Computed values

- RbV2O13I3 (space group Ima2): r2SCAN energy separation between the two highest valence bands 0.00 eV
- GaIrTiMg (space group F-43m): r2SCAN energy separation between the two highest valence bands 0.00 eV
- C24H32N2O4 (space group P-1): r²SCAN+rVV10 energy separation between the two highest valence bands 0.00 eV
- Sc3AlC3 (space group Pnma): r2SCAN energy separation between the two highest valence bands 0.00 eV
- alpha-KHF2 (space group I4/mcm): r2SCAN energy separation between the two highest valence bands 0.02 eV
- HCl (space group Cmc21): r²SCAN+rVV10 energy separation between the two highest valence bands 0.28 eV
- K2AgLaCl6 (space group P21/c): r²SCAN+rVV10 energy separation between the two highest valence bands 0.00 eV
- C12H18MoN6O3 (space group R-3): r²SCAN+rVV10 energy separation between the two highest valence bands 0.00 eV